First-principles data

- aqueous cleavage of the Si-O bond of SiH-O at a corner of the cage Si4O6, whose other corners bear H (a cluster model of hydrogen silsesquioxane) by OH⁻, 3 extra explicit H2O, [etchant] = 1 M, associative pathway: ωB97M-V/C-PCM//B3LYP-D4 (remark: this method missed its lab check; no saddle was found, so a constrained structure stands in for it) free energy of the Si–O bond-forming transition state TS1 relative to the isolated reactants at 25 °C 48.6 kJ/mol